r²SCAN predicts that ZrPdSn (P63mc) has a formation energy from the elements of -0.79 eV per atom. r²SCAN predicts that rhombohedral BaPtZnIn (R3m, #160) (uniaxial [0001] strain of +1.5%) has a lattice parameter a of 4.494 Å, a c of 18.46 Å, a density ρ of 7.910 g/cc, an average nearest-neighbor distance of 2.885 Å, a minimum first-shell coordination distance d_min of Pt of 2.595 Å and a longest Pt–X distance (X = first-shell neighbor) of 2.825 Å. PBEsol predicts that cubic Y6Al2N (Fm-3m, #225) has a GH of 45.80 GPa, a Young's modulus E in the Hill approximation of 111.7 GPa, a c11 of 118.5 GPa, a c12 of 40.31 GPa, a c44 of 50.88 GPa and an isotropic Poisson ratio (VRH) of 0.220. PET-OMat-S (machine-learned potential) predicts that tetragonal NaAuC2 (P4/mmm, #123) has a formation energy from the elements of 0.17 eV per atom. r²SCAN predicts that cubic LiYAuIn (F-43m, #216) has a density ρ of 8.525 g/cc, an average nearest-neighbor distance of 2.954 Å, a lattice parameter a of 6.823 Å and a ⟨dNN⟩ (In site, 8-fold coordination) of 2.954 Å. r²SCAN gives cubic WMn2 (Fd-3m, #227) a near-Fermi-level density of states (DOS, window half-width ≈ 0.2 eV) of 1.111 states/eV per atom. r²SCAN predicts that trigonal Cd3HgZn2Te6 (P3m1, #156) (pressurized to 1.5 GPa) (remark: without LO-TO splitting) has a highest-frequency Γ mode without LO–TO splitting of 195 cm⁻¹. r²SCAN predicts that trigonal ZrNiAgAl (P-3m1, #164) has a density ρ of 7.160 g/cc, an average nearest-neighbor distance of 2.551 Å, a lattice parameter a of 4.275 Å, a c of 8.347 Å and a ⟨dNN⟩ (Ag site, 11-fold coordination) of 2.824 Å.